| formula | system | theory | result |
|---|---|---|---|
| an isolated pair of neutral Na and Ag atoms | lowest electronic state found, spin-unrestricted | scalar-relativistic r2SCAN | N_α − N_β at R = 0.5 Å 2; N_α − N_β at R = 0.6 Å 2; N_α − N_β at R = 0.7 Å 2; N_α − N_β at R = 0.8 Å 2; N_α − N_β at R = 0.9 Å 2; N_α − N_β at R = 1 Å 2 |
| isolated neutral Cu–As atom pair | different orbitals for different spins, lowest state found | scalar-relativistic r2SCAN | N_α − N_β at R = 0.25 Å 0.00; N_α − N_β at R = 0.3 Å 0.00; N_α − N_β at R = 0.35 Å 2; N_α − N_β at R = 0.4 Å 2; N_α − N_β at R = 0.45 Å 4; N_α − N_β at R = 0.5 Å 0.00 |
| an isolated pair of neutral Kr and Rb atoms | lowest electronic state found, spin-unrestricted | scalar-relativistic r2SCAN | N_α − N_β at R = 3.5 Å 1; N_α − N_β at R = 3.75 Å 1 |
| isolated neutral Li–Cs atom pair | different orbitals for different spins, lowest state found | scalar-relativistic r2SCAN | N_α − N_β at R = 1.4 Å 2; N_α − N_β at R = 1.5 Å 2; N_α − N_β at R = 1.6 Å 2; N_α − N_β at R = 1.8 Å 2; N_α − N_β at R = 2 Å 2; N_α − N_β at R = 2.2 Å 0.00 |